| crystal | space group | method | atomic volume [Å³ per atom] |
|---|---|---|---|
| rhombohedral Y₂PtSnO₆ | R-3, rhombohedral | GGA-PBE | 14.4 |
| Fe5CoSe6 | P-3m1 | GGA-PBE | 15.8 |